Computed values

formula	symmetry	functional	result
Co2 Mo1 Rh1	Ama2	r²SCAN	average volume per atom 13 Å³ per atom
Cu1 P1 Se4	C2/c	HSE06	computed minimum direct band gap 1.35 eV; computed band gap with SOC 1.26 eV
Cu2 P2 Zr1	P-3m1	r²SCAN	L* (CIELAB colour) 73; a* coordinate in CIELAB color space -1; CIELAB yellow-blue coordinate b* -3; CIE 1976 a,b chroma 3
Co2 Ni5 Rh5	C2/m	r²SCAN	ΔHf 0.0 eV atom⁻¹
Ga2 In5 Sn1	P-1	r²SCAN	resistivity × MFP, worst axis 11.9 ×10⁻¹⁶ Ω m²
Ag1 F6 K3	P21/c	HSE06	computed minimum direct band gap 4.00 eV
Al2 S8 Zn5	I-4m2	r²SCAN	me* 0.25 m_0
Br6 Mn1 Sc1 Tl1	P-31c	r2SCAN+U+rVV10	Tl-site Vzz -2.98 ×10²¹ V/m²; EFG asymmetry (Tl) 0.00; Mn-site Vzz -0.123 ×10²¹ V/m²; EFG asymmetry (Mn) 0.00; abs(CQ) for Mn 0.978 MHz; max. NQR freq. (Mn) 0.293 MHz
MnPdAu4	C2/m	r²SCAN	net magnetic moment μ 0.0 μB/atom
La2CoAuC	P4/mmm	r²SCAN	ε″ (interband, 3 eV) 7.3; ε″ (interband, 5 eV) 6.7
Ce1 Na1 S4 Sr2	P2/m	r2SCAN+rVV10	ΔHf -2.3 eV atom⁻¹
In5 La4	P63/mcm	r²SCAN	absorption cross section per unit volume of a small sphere in water from 400 to 700 nm 23 μm²/μm³; absorption cross section per unit volume of a small sphere in water from 700 to 1350 nm 4.3 μm²/μm³